Pd3Pt3Ge2Si (#174) was studied in PET-OMAD-S (machine-learned potential), where its elastic stiffness c44 equals 60.79 GPa, its polycrystalline Poisson's ratio ν (Hill average) equals 0.383, its aggregate compressional wave velocity VP equals 4.342 km s⁻¹, its transverse elastic wave velocity in the polycrystal equals 1.890 km s⁻¹ and its Debye temperature from elastic constants equals 258.7 K.
AgTiZr (#123) was studied in SevenNet-l3i5 (machine-learned potential), where its elastic stiffness c44 equals 55.70 GPa, its polycrystalline Poisson's ratio ν (Hill average) equals 0.379, its aggregate compressional wave velocity VP equals 4.609 km s⁻¹, its transverse elastic wave velocity in the polycrystal equals 2.036 km s⁻¹ and its Debye temperature from elastic constants equals 254.9 K.
Within PET-MAD-S 1.6 (machine-learned potential), ordered AlP0.4Sb0.6 (#119) is found to have an elastic stiffness c44 of 45.38 GPa, a polycrystalline Poisson's ratio ν (Hill average) of 0.261, a calculated Vickers hardness (empirical relation) of 5.178 GPa, an aggregate compressional wave velocity VP of 5.392 km s⁻¹, a transverse elastic wave velocity in the polycrystal of 3.069 km s⁻¹ and a Debye temperature from elastic constants of 344.4 K.
Zn3S2Te (#160) was studied in Stillinger-Weber (force field), where its elastic stiffness c44 equals 26.98 GPa, its polycrystalline Poisson's ratio ν (Hill average) equals 0.344, its aggregate compressional wave velocity VP equals 5.743 km s⁻¹, its transverse elastic wave velocity in the polycrystal equals 2.801 km s⁻¹ and its Debye temperature from elastic constants equals 329.9 K.
Zn2Sr2O2SeTe (#156) was studied in PET-OMat-S (machine-learned potential), where its elastic stiffness c44 equals 21.51 GPa, its polycrystalline Poisson's ratio ν (Hill average) equals 0.293, its aggregate compressional wave velocity VP equals 4.050 km s⁻¹, its transverse elastic wave velocity in the polycrystal equals 2.192 km s⁻¹ and its Debye temperature from elastic constants equals 257.2 K.
MgAgSr2 (#123) was studied in MACE-MPA-0 (machine-learned potential), where its elastic stiffness c44 equals 17.43 GPa, its polycrystalline Poisson's ratio ν (Hill average) equals 0.241, its aggregate compressional wave velocity VP equals 3.283 km s⁻¹, its transverse elastic wave velocity in the polycrystal equals 1.917 km s⁻¹ and its Debye temperature from elastic constants equals 195.7 K.
SnAg2Sb (#160) was studied in MACE-MPA-0 (machine-learned potential), where its elastic stiffness c44 equals 14.01 GPa, its polycrystalline Poisson's ratio ν (Hill average) equals 0.447, its aggregate compressional wave velocity VP equals 2.739 km s⁻¹, its transverse elastic wave velocity in the polycrystal equals 0.849 km s⁻¹ and its Debye temperature from elastic constants equals 98.18 K.
Sn2PdAg (#123) was studied in GGA-PBEsol, where its elastic stiffness c44 equals -9.95 GPa.